DFT results

Q: What does r²SCAN+rVV10 give for C7H7ClCoN2O4 (C2/c)?
A: The energy of formation is -0.49 eV per atom.

Q: What does DFT (r2SCAN) give for the YbNi (210) surface (Pnma) (top layer Ni, then Yb)?
A: The work function is 3.31 eV.

Task: estimate the hybrid DFT (HSE06) result for a statistically disordered mixed crystal of Mg0.75Cd0.25GeAs2 (I-42d).
Answer: gaps to the conduction edge at other points (zone-boundary point k = (0.5, 0.5, 0)) 1.67 eV

Q: What does r²SCAN+U give for a neutral vacancy on the O sublattice in Ba5Cr5O14 (C2/m) (site 4i at 0.33 0 0.01, O-rich)?
A: The change of net moment is 2 μB.

Task: estimate the DFT (r2SCAN) result for a statistically disordered mixed crystal of Ag0.25Cu0.75GaSe2 (I-42d).
Answer: mixing energy 7.2 meV/atom, interaction parameter 0.154 eV per shared site, density 5.57 g/cm³ and volume above Vegard's law -0.1 %

Task: estimate the hybrid DFT (HSE06) result for Ge on La's site next to Hf on La's site in hexagonal La2O3 (P-3m1).
Answer: binding energy (positive if they attract) (Fermi level at the host's own trapped hole's level) 0.33 eV and binding energy (positive if they attract) (Fermi level at mid-gap) 0.33 eV

Task: estimate the DFT (r2SCAN) result for a self-localized hole in calcium scandate (Fd-3m).
Answer: trapping energy 0.47 eV, level above valence band 1.62 eV and distortion energy 1.15 eV

Q: What does DFT (r2SCAN) give for a vacancy on the Ge sublattice adjacent to a B-for-Si substitution in zinc-blende Si0.5Ge0.5 (an ordered alloy) (remark: B_Si–v_Ge(+1) can rearrange into a lower defect; B_Si–v_Ge(0) can rearrange into a lower defect; at or just beyond a band edge in HSE06)?
A: The transition level above valence band (+1/0) is -0.05 eV.

Task: estimate the DFT (r2SCAN) result for the SrTa4O11 (10-10) surface (P6_322) (top layer 2 O, then 2 O and 2 Ta).
Answer: outer atoms move out from slab middle (O) 0.28 Å

Q: What does r²SCAN with HSE06 band edges give for Cu on Zn's site in stannite CuZn2InS4 (I-42m)?
A: The transition level above valence band (0/-1) is 0.90 eV and the transition level below conduction band (0/-1) is 1.14 eV.

Task: estimate the hybrid DFT (HSE06) result for the Sr2Ca2SbAsO (110) surface (I4mm) (top layer a half-occupied layer of Ca, then Sr2SbAsO, from the bulk band edges).
Answer: ionization potential 2.79 eV

Q: What does r²SCAN+rVV10 with HSE06 band edges give for a Br-for-Te substitution in digallium pentatelluride (I4/m) (site 8h at 0.19 0.33 0) (remark: further charges may be stable)?
A: The emission width at 300 K (hole capture at charge 0) is 0.37 eV.

Task: estimate the DFT (r2SCAN) result for the Sc2CrIrO8 (001) surface (Cmmm) (top layer a half-occupied layer of CrO2, then ScO2).
Answer: moment within spheres of topmost atoms (Cr) 0.79 μB

Task: estimate the DD-RSH-CAM result for Ag vacancy in Ag2InGaSe4 (I-4) (site 2c at 0 0.5 0.25).
Answer: transition level above valence band (0/-1) 0.05 eV and transition level below conduction band (0/-1) 1.55 eV

Task: estimate the DFT (r2SCAN) result for a neutral vacancy on the O sublattice in Ca4In2O (I4_1/amd) (O-rich).
Answer: defect formation energy 6.82 eV

Q: What does DFT (r2SCAN) give for the Ti5Sn3 (10-10) surface (P6_3/mcm) (top layer Sn, then Ti)?
A: The surface energy is 1.61 J/m².